First-principles data

KC2N2I (C2/m), B substituting for C, 1 in 8 by optB86b-vdW => net spin moment of the cell 1 μB, largest spin moment on one atom 0.252 μB
CaIn2PbBr6 (R3), neutral In vacancy (site 2 of 2), 30-atom cell by PBEsol+SOC => net spin moment of the cell 0.999 μB, largest spin moment on one atom 0.332 μB, largest orbital moment on one atom, in size 0.004 μB
TaCo2 (Fd-3m), Re substituting for Co, 1 in 16 by HSE06 (remark: doubtful) => net spin moment of the cell 31 μB
Al$_3$CoRu$_2$ (P4/nmm, No. 129), neutral ruthenium-on-aluminum antisite defect (RuAl) (8-fold site), supercell size: 24 atoms by r2SCAN+rVV10 (remark: doubtful) => net spin moment of the cell 2.298 μB
n = 2 Ruddlesden–Popper Ti$_2$Sr$_3$O$_7$, substitutional tungsten impurity at the strontium site (WSr) (12-fold site), substitution level 1/12 by r²SCAN (remark: doubtful: the moment doesn't fit the electron count, so bands are partly filled on this k-mesh) => net spin moment of the cell 3.556 μB, largest spin moment on one atom 1.610 μB
chalcopyrite silver indium sulfide, substitutional niobium impurity at the indium site (NbIn), substitution level 1/10 by PBEsol => net spin moment of the cell 1.919 μB, largest spin moment on one atom 0.899 μB
mercuric oxide (HgO) (C2/c, No. 15), substitutional copper impurity at the mercury site (CuHg), substitution level 1/18 by rVV10 (remark: doubtful: it relaxed to a cell whose proportions differ from the given one's by over 8%) => net spin moment of the cell 1 μB, largest spin moment on one atom 0.520 μB
ErAl3B4O12 (No. 155), neutral B vacancy (V_B) (site 1 of 2), calculated in a cell of 40 atoms by HSE06 => net spin moment of the cell 9 μB, largest spin moment on one atom 2.976 μB
CdAg$_2$SiSe$_4$ (I$\bar{4}$2m, No. 121), substitutional copper impurity at the cadmium site (CuCd), substitution level 1/4 by PBEsol (remark: doubtful) => net spin moment of the cell 0.001 μB, largest spin moment on one atom 0.000 μB
cubic rubidium nickel fluoride, substitutional iron impurity at the nickel site (FeNi), substitution level 1/6 by r²SCAN (remark: doubtful: the run may have ended in a false, metastable or unconverged electronic or spin state) => net spin moment of the cell 2 μB, largest spin moment on one atom 3.541 μB
SnAg$_2$RaS$_4$ (I222, No. 23), neutral tin vacancy (VSn), supercell size: 32 atoms by r2SCAN+rVV10 (remark: doubtful: the moment doesn't fit the electron count, so bands are partly filled on this k-mesh) => net spin moment of the cell 2.262 μB, largest spin moment on one atom 0.341 μB
tungsten oxytetrachloride (WOCl$_4$) (I4, No. 79), substitutional tantalum impurity at the tungsten site (TaW), substitution level 1/5 by SCAN => net spin moment of the cell 0.981 μB, largest spin moment on one atom 0.131 μB
Mg$_2$PN$_3$ (Cmc2$_1$, No. 36), substitutional antimony impurity at the magnesium site (SbMg), substitution level 1/16 by r2SCAN+rVV10 => net spin moment of the cell 1 μB, largest spin moment on one atom 0.171 μB
tetragonal scheelite bismuth vanadate, substitutional silver impurity at the vanadium site ($\mathrm{Ag_{V}}$), substitution level 1/4 by r2SCAN+rVV10 => net spin moment of the cell 0.000 μB, largest spin moment on one atom 0.000 μB
AlIn$_7$P$_7$As (Pm, No. 6), neutral phosphorus vacancy (VP) (site 2 of 7), supercell size: 32 atoms by DSH (remark: doubtful) => net spin moment of the cell 0.000 μB, largest spin moment on one atom 0.000 μB
AlTl$_2$NaF$_6$ (Fm$\bar{3}$m, No. 225), substitutional zinc impurity at the thallium site (ZnTl), substitution level 1/8 by r²SCAN => net spin moment of the cell 1 μB, largest spin moment on one atom 0.325 μB